{"compound": "free-standing (-111) slab of monoclinic (P21/c) ZrO2 with 6 cation layers", "system": "bare, defects per 44 Å²: 1 Ca on Zr and 1 V_O, dopant position: cation layer 2 (surface = 1)", "method": "r2SCAN on r2SCAN+rVV10 geometries", "remark": "the same calculation in r2SCAN+rVV10 missed its lab check; includes a move of the O vacancy to the surface", "segregation energy from the film's middle (negative if favorable) [eV per Ca]": -0.935}